Calculations on the [Mn(OH)(H₂O)₅]2+ cation in aqueous media (OC-6 geometry, quintet) with B3LYP-D4/C-PCM with no outer waters yield a Mn–OH bond length of 1.784 angstrom, a distance from Mn to the nearest coordinated water oxygen of 2.018 angstrom and a max. manganese–water bond length r(Mn–Ow) of 2.151 angstrom.